Computed values

formula	space group	case	method	result
Hg3S2Se	Cc	-	r2SCAN+rVV10	mean atomic volume 27 Å³ per atom
Ta2WFe	P4/mmm	-	r²SCAN	N(E) within ~0.4 eV of E_F 0.682 states/eV per atom; spin polarization near E_F 20.44 %; largest single-site spin moment (m_max) 1.817 μB; orbital moment of the most magnetic element 0.098 μB
AuPdTa5V	Pmm2	periodic 3/3 multilayer	r²SCAN	mass density 15.35 g/cm3; average nearest-neighbor distance ⟨d_NN⟩ 2.631 Å; lattice constant a 5.165 Å; lattice parameter b 15.49 Å; c-axis lattice parameter 5.106 Å; average distance between Au and its 12 nearest neighbours 2.884 Å
TiTe	P-6m2	-	GGA-PBEsol	optical reflectance for 589 nm light 45.47 %; optical constant n at 589 nm 3.597; imaginary refractive index (589 nm) 2.292; optical constant n at 193 nm 1.743; imaginary refractive index (193 nm) 2.008